Simulation summary

According to LDA, GeBi4Te7 in P-3m1, #164 has a cell volume per atom of 31.9 A^3/atom. According to PBE+D3(BJ), β-sodium disulfide (P = 6 GPa) has a relative permittivity ε_r (electronic contribution, averaged over directions) of 4.576 and a directionally averaged long-wavelength refractive index of 2.139. At the PBEsol level, PtPd2Co in Cm, #8 shows a magnetization M of 0.74 μ_B/atom. According to PET-OMAD-S (machine-learned potential), TiMo in Cmmm (remark: without LO-TO splitting) has a highest Γ-point phonon frequency of 235 cm⁻¹. According to PBEsol, In3Sc2Y3N8 in Cm, #8 has a cell volume per atom of 12.9 A^3/atom. At the LDA level, GaAlSb2 in P3m1 shows a theoretical bandgap energy of 0.17 eV. At the rev-vdW-DF2 level, Bi2Sc2S3 in R-3m, #166 (in the unit cell of Sc2Bi2Se3) shows a N(E) within ~0.2 eV of E_F of 0.842 states/eV per atom. According to GFN1-xTB (tight binding), SnPb4Se5 in I4/mmm, #139 (biaxially strained by -2% in the (001) plane) has an E_strained − E_unstrained of 19.77 meV atom⁻¹ and an average in-plane stress (tensile positive) of -6.435 GPa. At the r2SCAN level, ordered Hf0.25Zr0.75S2 in C2/m, #12 shows a crystallographic density D_x of 5.016 g/cm^3, an average nearest-neighbor distance of 2.556 angstrom, a length of lattice vector a of 14.91 angstrom, a unit-cell edge length b of 4.696 angstrom, a lattice parameter c of 6.701 angstrom and a β (conventional cell) of 90.42 deg. At the PBE level, Sn2PbC3 in P3m1, #156 (remark: doubtful: so small a gap may close between the k-points) shows a theoretical bandgap energy of 0.03 eV. According to HSE06@PBE, Ba2LaNbO6 in C2/m (-3% biaxial strain in the (100) plane) has a theoretical bandgap energy of 5.11 eV. At the PBE level, AlGa2ScSe6 in Cm, #8 (P = 3 GPa) shows a harmonic average of the effective mass of holes over crystal directions of 0.442 m_0.